Simulation summary

When Cr on the W site in TaWTe4 [#187] (1 out of 4) is calculated with LDA (remark: doubtful), the density of states within about 0.4 eV of the Fermi energy is 0.442 states/eV per atom.